First-principles data

With optB88-vdW, we obtain for TiGeO4 [#88] (on the lattice of HfGeO4) a calculated smallest direct gap of 2.457 eV.

Calculations on Ga5N2P3 [#160] with BEEF-vdW yield a formation energy of -0.21 eV per atom.

With SOGGA, we obtain for IrPdCuGa [F-43m] (+1% biaxial strain in the (001) plane) a volume of 13.3 Å³ per atom.

Calculations on CuFeC5N6O [#107] (+1.2% biaxial strain in the (001) plane) with WC yield a net magnetic moment of 0.07 μB per atom.

Calculations on WFe3 [Pm-3m] with rev-vdW-DF2 yield a density of states within about 0.2 eV of the Fermi level of 1.094 states/eV per atom, a mean Fermi velocity of 3.038 10⁵ m/s, a spin polarisation near the Fermi level of -44.92 % and a largest spin moment on one atom of 0.657 μB.

Calculations on TaLiN2 [#166] with PBEsol yield a formation energy of -1.17 eV per atom.

Calculations on SnAlTiPbO6 [#6] with r2SCAN yield a mean distance from Ti to its 5 nearest neighbours of 1.906 Å and a mean distance from Al to its 5 nearest neighbours of 1.891 Å.

Calculations on Hg2Zn3Se4Te [R3m] with PBEsol yield a formation energy of -0.40 eV per atom.

Calculations on Al3P2N [#115] with PBEsol yield a shear modulus (Hill average) of 58.79 GPa, a Young's modulus (Hill average) of 150.3 GPa, an elastic constant C11 of 200.7 GPa, an elastic constant C12 of 67.81 GPa and an elastic constant C13 of 81.53 GPa.

With mBEEF, we obtain for Al6P3AsSb2 [#156] a mean electron effective mass of 0.26 electron masses.

With PET-OMat-S (machine-learned potential), we obtain for Ga2Al3PAs4 [R3m] a bulk modulus of 67 GPa.

With HSE06, we obtain for Be5MgS2Te4 [#156] (+1.5% uniaxial strain along [0001]) a volume of 21.3 Å³ per atom.

With PBEsol, we obtain for Ba2LaTaO6 [C2/m] a shear modulus (Hill average) of 44.54 GPa, a Young's modulus (Hill average) of 120.1 GPa, a Poisson's ratio (Hill average) of 0.348, a longitudinal speed of sound in a polycrystal of 5.142 km/s and a transverse speed of sound in a polycrystal of 2.481 km/s.

Calculations on BiSbTe2S [#10] with HSE06+D3(BJ) yield a volume of 28.5 Å³ per atom.

Calculations on Rh2TiGe2 [#139] with HSE06 yield a volume of 15.7 Å³ per atom.

Calculations on BaMgN12 [F222] with r2SCAN yield a mean electronic relative permittivity of 2.983 and a long-wavelength refractive index (mean over directions) of 1.727.

Calculations on W3Te5S [#8] with rev-vdW-DF2 (remark: doubtful: it includes the strain energy of another functional's geometry) yield a formation energy of -0.17 eV per atom.

Calculations on NiCo2Mo3 [#187] (on the lattice of Mo3Ru2Ni) with PBEsol (remark: without LO-TO splitting) yield a highest zone-center phonon frequency of 189 cm⁻¹.

With HSE03, we obtain for LaCoGa5 [P4/mmm] (remark: without LO-TO splitting) a highest zone-center phonon frequency of 230 cm⁻¹.

With PBEsol, we obtain for Ga4PN3 [#186] a volume of 13.3 Å³ per atom.

Calculations on Mg2ScPd2 [C2/m] with MACE-MPA-0 (machine-learned potential) yield a volume of 18.0 Å³ per atom.

With rSCAN, we obtain for Sr2CAs2ClBr [#8] a mean electron effective mass of 2.42 electron masses.

Calculations on Sn2TiS6 [#12] with SevenNet-l3i5 (machine-learned potential) (remark: doubtful: it includes the strain energy of another functional's geometry) yield a formation energy of -0.66 eV per atom.

With LDA, we obtain for IrPbRbH6 [#156] a formation energy of -0.27 eV per atom.